- rutile tin dioxide (P4_2/mnm), As substituting for O, with the pure elements as reservoirs: rev-vdW-DF2 with HSE06 band edges (remark: an unsure finite-size correction; not checked against measurements) defect formation energy at mid-gap 3.02 eV, most stable charge state with the Fermi level at midgap 5 e
- ordered Hf0.5Zr0.5O2 (P-1), Ca substituting for Hf, an ordered alloy, with the pure elements as reservoirs: HSE06 (remark: a hybrid suits this metal reservoir poorly; not checked against measurements) defect formation energy at mid-gap 3.89 eV, most stable charge state with the Fermi level at midgap -2 e, defect formation energy of the 0 charge state for E_F at the valence band edge 6.83 eV, defect formation energy of the -2 charge state for E_F at the valence band edge 9.34 eV
- alpha-SnO (P4/nmm), interstitial Si, with the pure elements as reservoirs: HSE06 (remark: an unsure finite-size correction; a lower state may be missing; not checked against measurements) defect formation energy at mid-gap 1.40 eV, most stable charge state with the Fermi level at midgap 2 e, defect formation energy of the +2 charge state for E_F at the valence band edge 1.07 eV
- tetragonal ordered In0.5Al0.5P (P-4m2), Cl interstitial, with the pure elements as reservoirs: HSE06 (remark: a lower state may be missing; not checked against measurements) defect formation energy at mid-gap 1.58 eV, most stable charge state with the Fermi level at midgap 1 e, defect formation energy of the +1 charge state for E_F at the valence band edge 0.45 eV, defect formation energy of the 0 charge state for E_F at the valence band edge 1.73 eV, defect formation energy of the -1 charge state for E_F at the valence band edge 3.09 eV
- cubic boron arsenide (F-43m), Re substituting for B, with the pure elements as reservoirs: r²SCAN with HSE06 band edges (remark: not checked against measurements) defect formation energy at mid-gap 4.07 eV, most stable charge state with the Fermi level at midgap 0.00 e
- monoclinic Al7BN8 (Cm), Cd substituting for B, an ordered alloy, with the pure elements as reservoirs: r²SCAN with HSE06 band edges (remark: not converged with the cell's size; not checked against measurements) defect formation energy at mid-gap 1.38 eV, most stable charge state with the Fermi level at midgap -1 e
- cubic ordered AlSb0.125As0.875 (F-43m), Ag interstitial, an ordered alloy, with the pure elements as reservoirs: r²SCAN with HSE06 band edges (remark: a lower state may be missing; not checked against measurements) defect formation energy at mid-gap 1.69 eV, most stable charge state with the Fermi level at midgap 1 e
- monoclinic BiSbTe3 (P2/m), Nb substituting for Bi, an ordered alloy, with the pure elements as reservoirs: rev-vdW-DF2 with HSE06 band edges (remark: an unsure finite-size correction; not checked against measurements) defect formation energy at mid-gap 0.48 eV, most stable charge state with the Fermi level at midgap 2 e
- galena (lead sulfide), Na interstitial, with the pure elements as reservoirs: r²SCAN+rVV10 with HSE06 band edges (remark: a lower state may be missing; not checked against measurements) defect formation energy at mid-gap -0.19 eV, most stable charge state with the Fermi level at midgap 1 e
- Si2CN4 (Aea2), Sn on C's site, with the pure elements as reservoirs: rev-vdW-DF2 with HSE06 band edges (remark: not converged with the cell's size; not checked against measurements) defect formation energy at mid-gap 3.89 eV, most stable charge state with the Fermi level at midgap -1 e
- tetragonal barium titanate, K substituting for Ti, with the pure elements as reservoirs: rev-vdW-DF2 with HSE06 band edges (remark: the perfect host is probably unstable at 0 K; not checked against measurements) defect formation energy at mid-gap 8.68 eV, most stable charge state with the Fermi level at midgap -3 e
- 3R-MoS2 (R3m), interstitial Ag, with the pure elements as reservoirs: HSE06 (remark: a lower state may be missing; not checked against measurements) defect formation energy at mid-gap 1.87 eV, most stable charge state with the Fermi level at midgap 1 e, defect formation energy of the +1 charge state for E_F at the valence band edge 1.22 eV, defect formation energy of the 0 charge state for E_F at the valence band edge 2.42 eV
- orthorhombic ordered Mg0.5Zn0.5O (Pmc2_1), Cl substituting for O, an ordered alloy, on the 2a site with 2 Mg + 2 Zn neighbours at a mean 1.98 Å, with the pure elements as reservoirs: rev-vdW-DF2 with HSE06 band edges (remark: not converged with the cell's size; not checked against measurements) defect formation energy at mid-gap 1.24 eV, most stable charge state with the Fermi level at midgap 1 e
- zircon-type hafnium silicate, Mn substituting for Si, with the pure elements as reservoirs: r²SCAN with HSE06 band edges (remark: not checked against measurements) defect formation energy at mid-gap 4.45 eV, most stable charge state with the Fermi level at midgap -1 e
- cubic ordered Ga0.875Al0.125As (F-43m), Ru substituting for Ga, an ordered alloy, on the 4a site with 4 As neighbours at a mean 2.46 Å, with the pure elements as reservoirs: r²SCAN with HSE06 band edges (remark: not checked against measurements) defect formation energy at mid-gap 2.25 eV, most stable charge state with the Fermi level at midgap 0.00 e
- cubic ordered Ga0.25Al0.75P (P-43m), Pt substituting for Al, an ordered alloy, with the pure elements as reservoirs: r²SCAN with HSE06 band edges (remark: not checked against measurements) defect formation energy at mid-gap 2.50 eV, most stable charge state with the Fermi level at midgap 0.00 e
- MgZn3Se4 (P-43m), C on Mg's site, an ordered alloy, with the pure elements as reservoirs: HSE06 (remark: not checked against measurements) defect formation energy at mid-gap 7.66 eV, most stable charge state with the Fermi level at midgap 1 e, defect formation energy of the +2 charge state for E_F at the valence band edge 5.28 eV, defect formation energy of the +1 charge state for E_F at the valence band edge 6.33 eV, defect formation energy of the -1 charge state for E_F at the valence band edge 9.53 eV, defect formation energy of the -2 charge state for E_F at the valence band edge 11.88 eV
- Pb2ZrTiO6 (R3m), W on Pb's site, on the 3a site with 9 O neighbours at a mean 2.77 Å, with the pure elements as reservoirs: HSE06 (remark: a hybrid suits this metal reservoir poorly; not checked against measurements) defect formation energy at mid-gap -0.41 eV
- 2H-MoTe2 (P63/mmc), Pb on Mo's site, with the pure elements as reservoirs: r²SCAN+rVV10 with HSE06 band edges (remark: not checked against measurements) defect formation energy at mid-gap 3.78 eV, most stable charge state with the Fermi level at midgap 0.00 e
- cubic ordered In0.25Al0.75P (P-43m), Ca substituting for Al, an ordered alloy, with the pure elements as reservoirs: r²SCAN with HSE06 band edges (remark: not converged with the cell's size; not checked against measurements) defect formation energy at mid-gap 0.69 eV, most stable charge state with the Fermi level at midgap -1 e
- tetragonal ordered Mg0.5Zn0.5Se (P-4m2), vanadium substituting for Mg, an ordered alloy, with the pure elements as reservoirs: r²SCAN+rVV10 with HSE06 band edges (remark: not checked against measurements) defect formation energy at mid-gap 1.64 eV, most stable charge state with the Fermi level at midgap 1 e
- triclinic ordered GeSe0.75S0.25 (P-1), Zn substituting for Ge, an ordered alloy, on the 2i site with 1 S + 2 Se neighbours at a mean 2.53 Å, with the pure elements as reservoirs: HSE06 (remark: not checked against measurements) defect formation energy at mid-gap -0.57 eV, most stable charge state with the Fermi level at midgap 0.00 e, defect formation energy of the 0 charge state for E_F at the valence band edge -0.57 eV, defect formation energy of the -2 charge state for E_F at the valence band edge 2.02 eV
- α-germanium selenide (Pnma), Cd substituting for Ge, with the pure elements as reservoirs: r²SCAN+rVV10 with HSE06 band edges (remark: not checked against measurements) defect formation energy at mid-gap -0.31 eV, most stable charge state with the Fermi level at midgap 0.00 e
- ferroelectric LiTaO3 (R3c), vanadium (V, which isn't a vacancy) on Ta's site, with the pure elements as reservoirs: rev-vdW-DF2 with HSE06 band edges (remark: not checked against measurements) defect formation energy at mid-gap 2.38 eV, most stable charge state with the Fermi level at midgap 0.00 e